compound, symmetry, system, theory, electronic density of states near the Fermi level (within about 0.2 eV) [states/eV per atom]
NbGeAs, P4/nmm, "(100)-oriented surface, 7.1 Å film", LDA, 0.636